Simulation summary

formula	symmetry	case	theory	remark	result	measured
Ca2Pt7CuP3	I-4m2	-	r2SCAN	-	average DOS within approximately ±0.4 eV of the Fermi level 0.410 states/eV per atom	-
In6AlP6As	P1	Se-on-P substitution (site 4 of 6), 1 in 12	PBEsol	doubtful	ΔE_sub 0.25 eV	-
TiMnS4	P2/m	free-standing 2D crystal, 1 layer	LDA	doubtful: it includes the strain energy of another functional's geometry	ΔHf -0.93 eV/atom	-
Zr4AlC2Sb	P-6m2	neutral Zr antisite on the Sb site, 32-atom cell, from the pure elements	r2SCAN	-	formation energy 1.81 eV	-
V4InC2As	P-6m2	-	r2SCAN	-	cell volume per atom 12.5 Å3/atom	-
(100)-oriented CaNi2Ga2 surface	I4/mmm	8.1 Å film	r2SCAN	-	average distance from each atom to its closest neighbor 2.481 angstrom; geometric slab thickness excluding atomic radii 6.205 angstrom; minimum nearest-neighbour distance 2.293 angstrom	-
SnPbGeBr6	P312	-	r²SCAN+rVV10	-	B0 17 GPa	-
tetragonal perovskite BaTiO3	-	-	mBEEF	-	computed widest band gap in the vicinity of the Fermi level 2.307 eV; computed electronic gap between occupied and empty levels 2.307 eV	band gap 3.1 eV (single crystal)